DFT results

Formula  Case  Method  S² expectation value at an internuclear distance of 1.2 Å  S² expectation value at an internuclear distance of 1.3 Å  S² expectation value at an internuclear distance of 1.4 Å  S² expectation value at an internuclear distance of 1.5 Å  S² expectation value at an internuclear distance of 1.6 Å  S² expectation value at an internuclear distance of 1.8 Å
two-atom system of uncharged K and Sb in free space  lowest-energy spin-unrestricted solution found  scalar-relativistic r2SCAN  0.00  0.00  0.00  0.00  0.00  0.00